crystal & case & functional & remark & Ru 3d5/2 BE (vs. E_F, one-point calibration to experiment) [eV] & Ru 3d5/2 core-level shift with respect to the substrate line [eV] \\
\hline
bare Ru(0001) & surface Ru atom (bonded to 9 Ru, and to Mo of the adsorbate; 0.1 Å below the adsorbate-free surface's top heavy atom) beside intact adsorbed MoO2Cl2, coverage 0.99 per nm² & RPBE ΔSCF on r²SCAN+rVV10 geometries & its lab check passed, but had no case like this; partly dissociated, with a bond stretched by over 18%; at best metastable, as a reacted form is lower & 279.73 & -0.27 \\